Computed values

According to EAM (force field), Zr₄CoAg [P4/mmm] has a bulk modulus of 108 GPa.

At the BLYP level, Sn_Ge in Sr₃GeN₃ [R-3] (1 out of 6) (remark: doubtful: it includes the strain energy of another functional's geometry) shows a substitution energy of 0.73 eV.

At the HISS+SOC level, the (001) surface of LaVO4 [I41/a] (5.9 Å film) shows an electron affinity of 2.77 eV.

According to DFT (r2SCAN), As_P (site 3 of 7) in Ga₆AlP₇ [R3m] (1 out of 21) has a lattice constant a of 3.865 Å, a lattice constant c of 66.26 Å, a mean distance from the doped site to its 4 nearest neighbours of 2.426 Å and a change in volume per atom of 0.544 %.

According to r²SCAN+SOC, a neutral B interstitial in Y2Ir4GeSi3 [P-4m2] (30-atom cell, from the pure elements) (remark: doubtful: it includes the strain energy of another functional's geometry) has a formation energy of 1.42 eV.

At the hybrid DFT (HSE06) level, RhCo₄Al₅ [P4/mmm] shows a density of states within about 0.2 eV of the Fermi level of 0.227 states/eV per atom.

At the DFT (LDA) level, Cu₂AgIn₂Sn [P-4m2] shows a density of states within about 0.4 eV of the Fermi level of 0.330 states/eV per atom.

According to DFT (PBEsol), a (100)-cut slab of Pt₂Pd₂Sn (thickness ≈ 9 Å, indexed as {100} in the underlying tetragonal cell) has a theoretical band gap of 0.00 eV.

According to DFT (LDA), a neutral Ga-on-Te antisite (next to 6 Ga) in In2Ga2STe3 [R3m] (32-atom cell, from the pure elements) (remark: doubtful: it includes the strain energy of another functional's geometry) has a formation energy of 1.14 eV.

At the DFT (PBEsol) level, CuFe₄NiO₈ [C2/m] (remark: doubtful) shows a density of states within about 0.4 eV of the Fermi level of 0.604 states/eV per atom, a spin polarisation near the Fermi level of -58.72 % and a largest spin moment on one atom of 3.245 μB.

At the SevenNet-0 (machine-learned potential) level, MgZr₄Rh₅ [P4/mmm] (remark: doubtful: it relaxed to a cell whose proportions differ from the given one's by over 8%) shows a formation energy of -0.75 eV/atom.

According to hybrid DFT (HSE06), BaRh2Si2 [P21/c] has a theoretical band gap of 0.00 eV.

At the DFT (PBEsol) level, the (010) surface of Ca₂CdSb₂ [Pnma] (6.9 Å slab) shows an ionization energy of 4.12 eV.

At the DFT (r2SCAN) level, the (100) surface of CuAsO₄ [I4₁md] (9.5 Å slab) shows an electron affinity of 7.59 eV.

According to HISS, the (110) surface of Cu₂SnSSe₂ [Cmc2₁] (17.6 Å slab) has a theoretical band gap of 1.20 eV.

At the DFT (PBEsol) level, SrAuP [Cmc2₁] shows a formation energy of -0.83 eV/atom.

According to DFT (r2SCAN), titanium monoaluminide (TiAl) [Pmma] has a lattice constant a of 5.833 Å, a lattice constant b of 3.895 Å, a lattice constant c of 5.720 Å, a density of 3.826 g/cm³, a mean distance to the nearest neighbour of 2.806 Å and a shortest distance between two atoms of 2.797 Å. Experimentally, TiAl (L1_0, P4/mmm) has a density of 3.89 g/cm³.

According to hybrid DFT (HSE06), YScGa [Pnma] has a theoretical band gap of 0.00 eV.

At the DFT (LDA) level, InGaS₂ [I4/mcm] (remark: doubtful: it includes the strain energy of another functional's geometry) shows a formation energy of -0.58 eV/atom.

At the HSE03 level, the (110) surface of Mg₂CdN₂ [I4/mmm] (8.8 Å slab) shows a theoretical band gap of 1.12 eV.

According to DFT (LDA), the (11-20) surface of Mg5Zn [P-6m2] (7.8 Å film) has a work function of 3.14 eV.

At the PET-MAD-S 1.6 (machine-learned potential) level, the (100) surface of Zr2Sn [I4/mmm] (9.3 Å film) shows a surface energy of 1.89 J/m2.

According to OFR2, O_N (site 2 of 2) in Nb₆CN₂ [P312] (1 out of 6) has a density of states within about 0.4 eV of the Fermi level of 0.369 states/eV per atom.

According to hybrid DFT (HSE06), SnPtS₂Te₂ [Imm2] (remark: doubtful: the average over energy may be far from the value at the Fermi level itself, and can even change the other way) has a density of states within about 0.4 eV of the Fermi level of 0.059 states/eV per atom.